r²SCAN+rVV10 run on CsAcSeS (space group R3m) finished: electron effective mass m* = 0.59 mₑ
r2SCAN run on Y2Pt4AgGa3 (space group P-4m2, tetragonal) finished: shear modulus = 27.4 GPa, elastic modulus (E) = 77.0 GPa, lateral contraction ratio ν = 0.41, mass density = 11.4 g/cm3, inverse volume compressibility = 136 GPa, universal elastic anisotropy index = 1.5
r²SCAN+rVV10 run on C28H24CoN4O10 (space group P-1) finished: average Bader charge of N = -0.71 e, average Bader charge of H = 0.21 e, average Bader charge of Co = 1.45 e, average Bader charge of C = 0.23 e, average Bader charge of O = -1.01 e
r2SCAN run on Pr2H4S (space group R-3m, rhombohedral) finished: electron DOS mass mde = 1.9 mₑ, NC (300 K) = 6.6e+19 per cm³, CB1–CB2 separation = 0.00 eV, mh* = 0.19 mₑ, hole DOS effective mass = 0.29 mₑ, VB effective density of states at 300 K = 3.9e+18 per cm³
r2SCAN run on LaScCu2 (space group P4/mmm) finished: dNN(Sc–Cu) = 2.76 Å, dNN(La–Cu) = 3.22 Å
r2SCAN run on LaPt3As (space group P4/nmm, tetragonal) finished: average Bader charge of La = 1.73 e, average Bader charge of Pt = -0.57 e, average Bader charge of As = 0.00 e
r²SCAN shifted to the HSE06 gap run on La2YSbO7 (space group Imma, orthorhombic) finished: long-wavelength index of refraction = 1.95, high-frequency dielectric constant ε∞ = 3.81, index of refraction at 589 nm = 1.98, Δn(λ → ∞) = 0.012, birefringence at a wavelength of 589 nm = 0.013, Abbe value = 41
r2SCAN run on TaPt3Al2 (space group P4/mmm, tetragonal) finished: formation energy per atom = -0.9 eV atom⁻¹
r2SCAN run on IrPd2Zn5 (space group I4/mmm, tetragonal) finished: maximum ρλ over the transport axes = 14.8 ×10⁻¹⁶ Ω m²
HSE06 run on Sr2PtIrO6 (space group C2/m) finished: calculated Eg (direct) = 1.20 eV
r2SCAN run on ScRhAl (space group Imma) finished: Sc 3d orbital occupancy per atom = 1.7, barycentre of the filled part of the Sc 3d band referenced to the Fermi energy = -2.04 eV, Rh 4d orbital occupancy per atom = 8.4, barycentre of the filled part of the Rh 4d band referenced to the Fermi energy = -2.78 eV, Al 3p orbital occupancy per atom = 2.4, barycentre of the filled part of the Al 3p band referenced to the Fermi energy = -3.15 eV
r²SCAN+rVV10 run on C10H15N9Zn (space group P-1, triclinic) finished: formation energy per atom = 0.0 eV atom⁻¹
r2SCAN run on Zr4Nb2Ge3C3 (space group C2/c, monoclinic) finished: zirconium 4d density of states at the Fermi energy per eV per zirconium atom = 0.52, niobium 4d density of states at the Fermi energy per eV per niobium atom = 0.66, germanium 4s density of states at the Fermi energy per eV per germanium atom = 0.028, germanium 4p density of states at the Fermi energy per eV per germanium atom = 0.28, carbon 2p density of states at the Fermi energy per eV per carbon atom = 0.077
r²SCAN+U+rVV10 run on CsTlVCl6 (space group C2) finished: effective hole mass parallel to a = 0.58 mₑ, mh* (∥ b) = 11 mₑ, effective mass of holes along c* = 12 mₑ
r2SCAN run on SrLaMg2 (space group P4/mmm, tetragonal) finished: elastic tensor component C11 = 61.2 GPa, elastic tensor component C12 = 0.2 GPa, elastic tensor component C13 = 20.4 GPa, elastic tensor component C33 = 35.8 GPa, elastic tensor component C44 = 27.7 GPa, elastic tensor component C66 = 11.0 GPa
r2SCAN run on Sc2CoIr (space group P4/mmm) finished: density of states at the Fermi level = 0.24 per eV per atom
r2SCAN run on MoNiP (space group Pnma, orthorhombic) finished: maximum ρλ over the transport axes = 14.5 ×10⁻¹⁶ Ω m²
r²SCAN+rVV10 run on Na2LiSb (space group P6_3/mmc, hexagonal) finished: ratio of bulk to shear moduli (K/G) = 1.27, longitudinal sound velocity = 4.20 km/s, transverse sound velocity = 2.60 km/s, average speed of sound = 2.87 km/s, θD = 291 K, lower limit of lattice thermal conductivity = 0.61 W/m-K
r2SCAN run on Ba3Pd2Sn7 (space group Cmmm, orthorhombic) finished: free-carrier plasma frequency = 3.99 eV, RMS Fermi velocity = 5.70 ×10⁵ m/s, λ × ρ0 = 18.5 ×10⁻¹⁶ Ω m², ħω_p,min = 2.51 eV, largest principal plasma frequency = 4.57 eV, ρλ along the most favorable axis = 14.3 ×10⁻¹⁶ Ω m²
r2SCAN run on RbNaAgF6 (space group C2, monoclinic) finished: site-resolved magnetic moment (Ag) = 0.38 μB
r2SCAN run on cristobalite SiO2 (space group P4_12_12, tetragonal) finished: electron DOS mass mde = 0.54 mₑ, NC (300 K) = 9.9e+18 per cm³, CB1–CB2 separation = 2.96 eV, mh* = 2.5 mₑ, hole DOS effective mass = 2.2 mₑ, VB effective density of states at 300 K = 8.3e+19 per cm³
r2SCAN run on LaMg3Rh4 (space group P4/mmm) finished: free-carrier plasma frequency = 4.58 eV, RMS Fermi velocity = 4.92 ×10⁵ m/s, λ × ρ0 = 12.1 ×10⁻¹⁶ Ω m², ħω_p,min = 4.32 eV, largest principal plasma frequency = 4.71 eV, ρλ along the most favorable axis = 12.0 ×10⁻¹⁶ Ω m²
r2SCAN run on W2Rh9Ga (space group P4/mmm, tetragonal) finished: shear modulus = 149 GPa, elastic modulus (E) = 379 GPa, lateral contraction ratio ν = 0.27, mass density = 13.5 g/cm3, inverse volume compressibility = 276 GPa, universal elastic anisotropy index = 0.25
r2SCAN run on PdAu3 (space group I4/mmm) finished: average QTAIM atomic volume of Pd = 15.3 Å³, average QTAIM atomic volume of Au = 17.3 Å³
r²SCAN+rVV10 run on Hg2AsF6 (space group C2/m, monoclinic) finished: atomic volume = 16 Å³/atom
r2SCAN run on AgAsSeO6 (space group P312, trigonal) finished: Se 4p orbital occupancy per atom = 1.5, band center ε_4p − E_VBM of occupied Se states = -7.92 eV, O 2p orbital occupancy per atom = 4.7, band center ε_2p − E_VBM of occupied O states = -4.23 eV
r²SCAN+U shifted to the HSE06 gap run on NaLaNiWO6 (space group P2_1/m, monoclinic) finished: long-wavelength index of refraction = 2.14, high-frequency dielectric constant ε∞ = 4.57, index of refraction at 589 nm = 2.20, Δn(λ → ∞) = 0.064, birefringence at a wavelength of 589 nm = 0.071, Abbe value = 26
r2SCAN run on Ba2Pd6InP (space group R-3m, rhombohedral) finished: formation energy per atom = -0.7 eV atom⁻¹
r²SCAN+rVV10 run on La4SiSbN (space group Cmcm, orthorhombic), 121Sb Mössbauer spectrum finished: Sb isomer shift δ (vs. InSb) = 1.45 mm/s, Sb Mössbauer quadrupole coupling constant e²qQ = -2.26 mm/s, Vzz(Sb) = 5.15 ×10²¹ V/m², Sb-site field-gradient asymmetry parameter = 0.48
r2SCAN run on Sc4Mg (space group I4/mmm, tetragonal) finished: magnetic moment per atom = 0.5 μB/atom
r2SCAN run on LaInAl (space group P-6m2, hexagonal) finished: modulus of the indium nuclear quadrupole coupling e²Qq/h = 37.7 MHz, highest ν_NQR(In) = 6.28 MHz, Vzz(Al) = 0.21 ×10²¹ V/m², Al-site field-gradient asymmetry parameter = 0.00, modulus of the aluminum nuclear quadrupole coupling e²Qq/h = 0.730 MHz, highest ν_NQR(Al) = 0.219 MHz
r2SCAN run on Li4PdSnO6 (space group C2) finished: average Bader charge of Li = 0.90 e, average Bader charge of Pd = 1.42 e, average Bader charge of Sn = 2.50 e, average Bader charge of O = -1.26 e